Computed values

Calculations on N on the Se site (N_Se) in rhombohedral LiTbSe₂ [R-3m, No. 166] with HSE06 (remark: further charges may be stable; 4f levels left out) yield a trap level E_t − E_v (0/-1) of 0.10 eV and a trap depth E_c − E_t (0/-1) of 2.21 eV. Calculations on Ag vacancy in AgPtO2 [P2/m] (site 1c at 0 0 0.5) with r2SCAN with HSE06 band edges (remark: further charges may be stable) yield a number of unpaired electrons in the 0 charge state of 1 and a number of unpaired electrons in the -1 charge state of 0.00.